DFT results

According to r2SCAN+rVV10, Na3Mg4Sn4 (space group Immm) has a volume of 26.6 Å³/atom.
At the hybrid DFT (HSE06) level, ZnBe3Te4 (space group I-42m) shows a computed band gap of 2.73 eV.
According to hybrid DFT (HSE06), ordered Mg0.5Hg0.5S (space group I-42d) has a magnetic moment of 0.00 μB/atom.
At the DFT (r2SCAN) level, D8₈ Mn5Si3 shows a shear modulus of 89 GPa and a Young's modulus of 222 GPa.
According to the study of adsorption in HSE06 (starting from r2SCAN+rVV10's structures), the (001) surface of ZrSe2S (space group P21/m) has an adsorption energy of CO by HSE06 of 0.02 eV.
According to DFT (r2SCAN), CeIr2B (space group P6222) has a density of 13.74 g/cm³, an energy above competing phases of 102 meV/atom, a cohesive energy of 6.83 eV/atom and a states at Fermi level of 0.90 per eV per atom.
According to DFT (r2SCAN), Ca3MoO6 (space group R-3) has a density of 3.76 g/cm³, an energy above competing phases of -4 meV/atom and a cohesive energy of 5.83 eV/atom.
At the RPBE level, chalcopyrite ZnSnAs2(110) surface (space group I-42d) (remark: relaxed again to a volume 9% larger than its try's) shows an adsorption energy of H by RPBE of -0.03 eV.
According to r2SCAN+rVV10, CaY5Bi6 (space group C2/m) (remark: 100% if the elements aren't told apart) has a share of the equilibrium shape on its main form of face of 66 %.
According to r2SCAN+rVV10, Ba3Sn4Bi (space group Cmcm) has a shear modulus of 22 GPa and a Young's modulus of 54 GPa.
According to DFT (r2SCAN), Pa15SnN16 (space group Im-3m) has a volume of 15.2 Å³/atom.
According to r2SCAN+rVV10, Cu2HgSiTe3Se(221) surface (space group Cm) (remark: about 0.4 eV less on a face of like energy; a learned potential puts a cut that couldn't be used 0.07 J/m² lower) has a semilocal electron affinity of 4.75 eV and a semilocal ionisation energy of 4.90 eV.